Computed values

formula; symmetry; system; theory; remark; result; measured
BaSr3Ir2O9; P-3m1; -; r2SCAN; -; "density 6.591 g/cm³; mean distance to the nearest neighbour 2.126 Å; lattice constant a 5.681 Å; lattice constant c 8.372 Å; mean distance from Ba to its 6 nearest neighbours 2.561 Å; mean distance from Sr to its 6 nearest neighbours 2.755 Å"; -
Ti₂WRu; P4/mmm, tetragonal; -; MS0; doubtful: it includes the strain energy of another functional's geometry; energy of formation -0.42 eV per atom; -
Mn₂Al₃Cd₉; C2, monoclinic; -; r2SCAN; -; "mean distance from Al to its 11 nearest neighbours 3.025 Å; mean distance from Cd to its 11 nearest neighbours 3.061 Å"; -
WCr₈(110) surface; I4/mmm, tetragonal; 12.1-Å-thick slab; PBEsol; -; surface energy 3.66 J/m²; -
Mn2Hf2ZrS8; C2; -; PBEsol; -; computed band gap 0.00 eV; -
D022 tantalum trialuminide; -; Sb-for-Ta substitution, 1 in every 9 substituted; LDA; doubtful: it includes the strain energy of another functional's geometry; substitution energy 4.19 eV; -
Cd4Zn2Se3Te3; P3m1; In substituting for Cd (site 4 of 4), 1 in 12; r2SCAN; -; "computed widest gap near the Fermi level 0.470 eV; computed gap between filled and empty levels 0.000 eV"; -
PbS (lead(II) sulfide); P2₁/m, monoclinic; (010) facet, 6.0-Å-thick slab; HSE06; -; computed smallest direct gap 1.711 eV; bulk PbS (rocksalt, Fm-3m): smallest direct gap = 0.41 eV (300 K, direct)